DFT results

With PBEsol, we obtain for CaSrN4 in C2, #5 (+2% [010] uniaxial strain) a lowest Γ-point phonon frequency excluding acoustic modes (imaginary reported as negative) of 143.2 1/cm.

Calculations on ZnHgCdS3 in P3m1, #156 with PBEsol yield a lowest Γ-point phonon frequency excluding acoustic modes (imaginary reported as negative) of 26.29 1/cm.